Simulation summary

formula & method & remark & E$_f$(Nb_Cu) with respect to solid Nb and Cu [eV] & solute segregation energy (zero at the corresponding site 3.7 Å deep, negative where this site is more stable) [eV] \\
\hline
one Nb atom filling a monovacancy 2.5 Å beneath the Cu(110) surface & BEEF-vdW on rescaled rev-vdW-DF2 geometries & the same calculation in rev-vdW-DF2 missed its lab check on pure metals & 1.05 & -0.16 \\